α-UB2C / PBEsol / theoretical band gap E_g 0.0 eV; vs experiment: UB2C (β, rhombohedral, R-3m): band gap 0 eV (a metal, no gap)
monoclinic Ag2HfSSe2 [C2/m, #12] / r²SCAN / theoretical band gap E_g 1.1 eV
hexagonal BaNbAs2 [P6_3/mmc, #194] / LDA / theoretical band gap E_g 0.0 eV
tetragonal Mo4VN4 [I4/m, #87] / r²SCAN / theoretical band gap E_g 0.0 eV
Hf4Se [Pm-3m] / LDA / theoretical band gap E_g 0.0 eV
CoSn2 [I4/mcm], -1.5% uniaxial strain along [001] / r²SCAN / theoretical band gap E_g 0.0 eV
monoclinic ordered Pt3Te0.5Se3.5 [Cm, #8] / OFR2 / theoretical band gap E_g 0.0 eV
trigonal Ag2CeN2 [P-3m1, #164] / HSE06 (remark: doubtful) / theoretical band gap E_g 0.5 eV
monoclinic Tl2YBiS4 [P2/m, #10], with the lattice vectors of K2YBiS4 / PBEsol / theoretical band gap E_g 0.6 eV
C2CuN2Se2 [C2/m], at 1 GPa / SOGGA11 / theoretical band gap E_g 0.0 eV
monoclinic ZrGe3O8 [C2/m, #12] / PBEsol / theoretical band gap E_g 1.9 eV
BiF3 [P63/mmc], at 5 GPa / HSE06 / theoretical band gap E_g 6.9 eV